First-principles data

Task: estimate the LDA+U result for Na2WF6 in Immm.
Answer: DOS within ~0.2 eV of E<sub>F</sub> 1.003 states/eV per atom

Task: estimate the PBEsol result for Mo<sub>3</sub>W<sub>2</sub>Nb<sub>4</sub> in P-3m1, no. 164 ((0001) in-plane biaxial strain of -0.5%).
Answer: elastic strain energy 0.959 meV atom⁻¹ and average in-plane normal stress (+ tensile, − compressive) -1.591 GPa

Task: estimate the r2SCAN+rVV10 result for Sn<sub>2</sub>Ag<sub>2</sub>Ca<sub>3</sub>Sb<sub>4</sub> in P-3m1, no. 164.
Answer: V/N 29 Å3/atom

Task: estimate the HSE12s result for ScC<sub>2</sub> in C2/c, no. 15.
Answer: DOS within ~0.2 eV of E<sub>F</sub> 0.227 states/eV per atom

Task: estimate the HSE06 result for Y2GaAlN4 in C2/m (+1% uniaxial strain along [010]).
Answer: length of lattice vector a 10.42 angstrom, b 3.268 angstrom, unit-cell edge length c 5.557 angstrom, crystal density 5.912 g/cm³, mean NN distance 2.183 angstrom and shortest N–neighbor distance in the first coordination shell 2.106 angstrom

Task: estimate the HISS result for InAu<sub>6</sub>Ag<sub>2</sub>Sb in C2, no. 5.
Answer: DOS within ~0.2 eV of E<sub>F</sub> 0.205 states/eV per atom

Q: What does r²SCAN give for PdCoSrO<sub>6</sub> in P312, no. 149?
A: The formation enthalpy is -1.2 eV atom⁻¹.

Task: estimate the HSE06 result for Y2MnNi4Sb3 in P-4m2.
Answer: DOS within ~0.2 eV of E<sub>F</sub> 0.366 states/eV per atom, spin polarisation of the electronic states near the Fermi level 2.91 % and max. atomic spin moment m<sub>s</sub> 4.191 Bohr magnetons